DFT results

crystal, symmetry, system, functional, remark, specific surface energy [J/m2]
BiAsSe, No. 62, "(1 1 0) facet, d_slab = 3.5 Å", r2SCAN+D3(BJ)-ATM+SOC, doubtful: it includes the strain energy of another functional's geometry, 0.37
LaAuInGa2, No. 44, "(1 0 0) facet, d_slab = 6.5 Å", N12, -, 0.99
La2InGe, Amm2, "(010) surface, 9.2 Å film", HSEsol, doubtful: it includes the strain energy of another functional's geometry, 1.16
BaCaGe, Pnma, "(100) surface, 17.0 Å film", WC, -, 1.01
Y4TaN5, No. 79, "(1 1 0) facet, d_slab = 5.3 Å", DFT-r2SCAN, -, 1.90
La2Ni2O5, P42/m, "(110) surface, 9.3 Å film", DFT-PBEsol, -, 1.20
WAu, Pm-3m, "(110) surface, 4.5 Å film", optB88-vdW, doubtful: it includes the strain energy of another functional's geometry, 1.46
UWC2, No. 62, "(1 0 0) facet, d_slab = 11.2 Å", MS-B86bl, doubtful: it includes the strain energy of another functional's geometry, 3.49